{"compound": "Fr2CdTe2", "space_group": "Ibam", "system": "S substituting for Te, 1 in 12", "method": "DFT-HSE06", "lattice constant a [Å]": 8.106, "lattice constant b [Å]": 15.63, "lattice constant c [Å]": 7.490, "mean distance from the doped site to its 2 nearest neighbours [Å]": 2.579, "change in volume per atom [%]": -1.887}
{"compound": "Nb2C", "space_group": "P-3m1", "observed": "a = 3.128, c = 4.974 Å (Mo2C type, pseudohexagonal)", "method": "DFT-r2SCAN", "lattice constant a [Å]": 3.132, "lattice constant c [Å]": 4.979}
{"compound": "zinc-blende MnN", "space_group": "F-43m", "method": "DFT-PBEsol", "lattice constant a [Å]": 4.206}
{"compound": "Rb2OsF6", "space_group": "P-3m1", "method": "DFT-r2SCAN", "lattice constant a [Å]": 5.968, "lattice constant c [Å]": 4.764}
{"compound": "AuCuF6 (gold copper fluoride)", "space_group": "C2", "method": "DFT-r2SCAN", "lattice constant a [Å]": 4.890, "lattice constant b [Å]": 8.467, "lattice constant c [Å]": 4.763, "density [g/cm³]": 6.307, "mean distance to the nearest neighbour [Å]": 1.967, "mean distance from Au to its 6 nearest neighbours [Å]": 2.016}
{"compound": "rock-salt ScSe", "space_group": "Fm-3m", "system": "Ta at the Sc position, 1 in 16", "method": "DFT-r2SCAN", "lattice constant a [Å]": 5.457, "mean distance from the doped site to its 6 nearest neighbours [Å]": 2.772, "change in volume per atom [%]": -0.252}
{"compound": "Hf2O8SiTi", "space_group": "I-4m2", "system": "Sb at the Ti position, 1 in 4", "method": "DFT-r2SCAN", "lattice constant a [Å]": 6.683, "lattice constant c [Å]": 6.246, "mean distance from the doped site to its 4 nearest neighbours [Å]": 1.945, "change in volume per atom [%]": 1.416}
{"compound": "L12 Pt3Ti", "space_group": "Pm-3m", "system": "Mo at the Pt position, 1 in 24", "method": "DFT-r2SCAN", "lattice constant a [Å]": 3.921, "mean distance from the doped site to its 12 nearest neighbours [Å]": 2.751, "change in volume per atom [%]": -0.037}
{"compound": "CMoN2Nb2", "space_group": "P3m1", "system": "Sb at the Nb position (next to 3 C and 3 N), 1 in 8", "method": "DFT-r2SCAN", "lattice constant a [Å]": 2.946, "lattice constant c [Å]": 8.706, "mean distance from the doped site to its 6 nearest neighbours [Å]": 2.396, "change in volume per atom [%]": 1.693}
{"compound": "K2NiF4-type Ca2O4Si", "observed": "a = 3.564, c = 11.66 Å (K2NiF4 type, synthesized at 22-26 GPa, powder X-ray diffraction); Ca2O4Si (larnite, β, P21/c): density = 3.338 g/cm³ (298 K, X-ray diffraction)", "method": "DFT-HSE06", "lattice constant a [Å]": 3.569, "lattice constant c [Å]": 11.65, "density [g/cm³]": 3.854, "mean distance to the nearest neighbour [Å]": 1.943, "mean distance from Si to its 6 nearest neighbours [Å]": 1.791}
{"compound": "CaAg2Se2 (calcium silver selenide)", "space_group": "P-3m1", "system": "Cd at the Ag position, 1 in 12", "method": "DFT-r2SCAN", "lattice constant a [Å]": 4.337, "lattice constant c [Å]": 7.219, "mean distance from the doped site to its 7 nearest neighbours [Å]": 2.884, "change in volume per atom [%]": 1.409}
{"compound": "Ca2MgPAs", "space_group": "Cmc21", "method": "DFT-r2SCAN", "lattice constant a [Å]": 4.221, "lattice constant b [Å]": 15.95, "lattice constant c [Å]": 7.294, "density [g/cm³]": 2.845, "mean distance to the nearest neighbour [Å]": 2.708, "mean distance from Mg to its 4 nearest neighbours [Å]": 2.627}
{"compound": "intermetallic Mg2HfIn", "space_group": "P4/mmm", "system": "Ga at the In position, 1 in 8", "method": "DFT-r2SCAN", "lattice constant a [Å]": 4.297, "lattice constant c [Å]": 4.505, "mean distance from the doped site to its 12 nearest neighbours [Å]": 3.052, "change in volume per atom [%]": -1.124}
{"compound": "Sc6ZnSb2 (scandium zinc antimonide)", "space_group": "P-62m", "system": "Hf at the Sc position (12-fold site), 8.33% Hf", "method": "DFT-r2SCAN", "lattice constant a [Å]": 7.723, "lattice constant c [Å]": 3.922, "mean distance from the doped site to its 12 nearest neighbours [Å]": 3.145, "change in volume per atom [%]": -0.606}
{"compound": "L12 MnPt3", "space_group": "Pm-3m", "system": "Ga at the Pt position, 1 in 24", "method": "DFT-r2SCAN", "lattice constant a [Å]": 3.908, "mean distance from the doped site to its 12 nearest neighbours [Å]": 2.747, "change in volume per atom [%]": -0.087}
{"compound": "La2ScPd4Sb3 (lanthanum scandium palladium antimonide)", "space_group": "P-4m2", "system": "Ag at the Pd position (site 2 of 3), 6.25% Ag", "method": "DFT-r2SCAN", "lattice constant a [Å]": 4.468, "lattice constant c [Å]": 11.43, "mean distance from the doped site to its 4 nearest neighbours [Å]": 2.765, "change in volume per atom [%]": 0.431}
{"compound": "TaNb4Cu4Si4 (tantalum niobium copper silicide)", "space_group": "I4/m", "method": "DFT-r2SCAN", "lattice constant a [Å]": 10.16, "lattice constant c [Å]": 3.594}
{"compound": "intermetallic CaPd7", "space_group": "Fm-3m", "method": "DFT-r2SCAN", "lattice constant a [Å]": 7.964}
{"compound": "intermetallic Ag4Zn3", "space_group": "P6/mmm", "system": "Au at the Ag position (14-fold site), 25% Au", "method": "DFT-r2SCAN", "remark": "doubtful: the cells may differ in a second way, such as a distortion that only some of them made, so their differences needn't come from the stated change", "lattice constant a [Å]": 4.941, "lattice constant c [Å]": 5.378, "mean distance from the doped site to its 14 nearest neighbours [Å]": 2.940, "change in volume per atom [%]": 0.721}
{"compound": "BaV2O6 (barium vanadium oxide)", "space_group": "P21/c", "method": "DFT-r2SCAN", "lattice constant a [Å]": 4.545, "lattice constant b [Å]": 5.316, "lattice constant c [Å]": 9.939, "density [g/cm³]": 4.646, "mean distance to the nearest neighbour [Å]": 1.829, "β of the conventional cell [°]": 93.71}
{"compound": "Sc2ZrS3 (scandium zirconium sulfide)", "space_group": "P63/mmc", "system": "Hf at the Zr position, 1 in 6", "method": "DFT-r2SCAN", "lattice constant a [Å]": 3.595, "lattice constant c [Å]": 18.97, "mean distance from the doped site to its 6 nearest neighbours [Å]": 2.613, "change in volume per atom [%]": -0.251}
{"compound": "Al2As3Ga5P4", "space_group": "R3m", "system": "Si at the Al position (next to 1 As and 3 P), 1 in 6", "method": "DFT-r2SCAN", "lattice constant a [Å]": 3.929, "lattice constant c [Å]": 66.81, "mean distance from the doped site to its 4 nearest neighbours [Å]": 2.342, "change in volume per atom [%]": -0.446}
{"compound": "Ca2MgSe3 (calcium magnesium selenide)", "space_group": "Immm", "system": "P at the Se position (site 2 of 2), 1 in 15", "method": "DFT-r2SCAN", "lattice constant a [Å]": 4.082, "lattice constant b [Å]": 5.839, "lattice constant c [Å]": 12.19, "mean distance from the doped site to its 6 nearest neighbours [Å]": 2.833, "change in volume per atom [%]": -0.328}
{"compound": "Sb3Te4Y8", "space_group": "C2/m", "system": "Nb at the Sb position (site 1 of 2), 1 in 6", "method": "DFT-r2SCAN", "lattice constant a [Å]": 12.17, "lattice constant b [Å]": 12.27, "lattice constant c [Å]": 8.680, "mean distance from the doped site to its 6 nearest neighbours [Å]": 3.023, "change in volume per atom [%]": -0.805}